tetragonal strontium platinum silver germanide Sr2Pt4AgGe3 (P-4m2) by DFT (r2SCAN) => N(EF) including spin-orbit coupling 0.47 per eV per atom
LaRh4Sn6 (I-42m) by DFT (r2SCAN) => N(EF) including spin-orbit coupling 0.34 per eV per atom
cubic HfMnZn4 intermetallic (F-43m) by DFT (r2SCAN) => N(EF) including spin-orbit coupling 0.41 per eV per atom, cohesive energy per atom with spin-orbit coupling (SOC) 2.67 eV per atom
tetragonal Pd5Pt4Zn4 intermetallic (I4/m) by DFT (r2SCAN) => N(EF) including spin-orbit coupling 0.54 per eV per atom
cubic niobium aluminum telluride Nb6AlTe (Pm-3) by DFT (r2SCAN) => N(EF) including spin-orbit coupling 1.27 per eV per atom
triclinic Fr3Te2Se2 (P-1) by r2SCAN+rVV10 => N(EF) including spin-orbit coupling 0.60 per eV per atom
cubic radium europium molybdenum oxide Ra2EuMoO6 (Fm-3m) by DFT (r2SCAN) => N(EF) including spin-orbit coupling 0.34 per eV per atom
tetragonal Sc3AuGa2 intermetallic (P4/mmm) by DFT (r2SCAN) => N(EF) including spin-orbit coupling 0.56 per eV per atom
rhombohedral lanthanum thorium selenide LaThSe2 (R-3m) by r2SCAN+rVV10 => N(EF) including spin-orbit coupling 0.66 per eV per atom
tetragonal Hf3RhIr2 intermetallic (P4/mmm) by DFT (r2SCAN) => N(EF) including spin-orbit coupling 0.64 per eV per atom, cohesive energy per atom with spin-orbit coupling (SOC) 6.95 eV per atom
V4W4Mo3 (C2/m) by DFT (r2SCAN) => N(EF) including spin-orbit coupling 0.53 per eV per atom
CdSnSbAs (Cc) by r2SCAN+rVV10 => N(EF) including spin-orbit coupling 0.001 per eV per atom
orthorhombic Pd4AgAu intermetallic (Cmmm) by DFT (r2SCAN) => N(EF) including spin-orbit coupling 0.93 per eV per atom
Sr4SbAs (P4/mmm) by r2SCAN+rVV10 => N(EF) including spin-orbit coupling 0.44 per eV per atom
tetragonal PtBaGeSi2 (I4mm) by DFT (r2SCAN) => N(EF) including spin-orbit coupling 0.31 per eV per atom
tetragonal BaMg2AuGa intermetallic (I4mm) by DFT (r2SCAN) => N(EF) including spin-orbit coupling 0.67 per eV per atom
tetragonal FePt2Cd intermetallic (P4/mmm) by DFT (r2SCAN) => N(EF) including spin-orbit coupling 0.27 per eV per atom
monoclinic PtLa4TeSe2 (P2/m) by r2SCAN+rVV10 => N(EF) including spin-orbit coupling 0.65 per eV per atom
tetragonal Ca5Zn4Sn intermetallic (P4/mmm) by DFT (r2SCAN) => N(EF) including spin-orbit coupling 0.57 per eV per atom
CaPtInSn (C2/m) by DFT (r2SCAN) => N(EF) including spin-orbit coupling 0.30 per eV per atom
Heusler SnNbNi2 by DFT (r2SCAN) => N(EF) including spin-orbit coupling 0.51 per eV per atom
orthorhombic Pd5AuGa6 intermetallic (Cmmm) by DFT (r2SCAN) => N(EF) including spin-orbit coupling 0.29 per eV per atom
tetragonal TaMoGa intermetallic (I4mm) by DFT (r2SCAN) => N(EF) including spin-orbit coupling 0.30 per eV per atom
orthorhombic strontium platinum zinc germanide SrPtZn2Ge (Imm2) by DFT (r2SCAN) => N(EF) including spin-orbit coupling 0.47 per eV per atom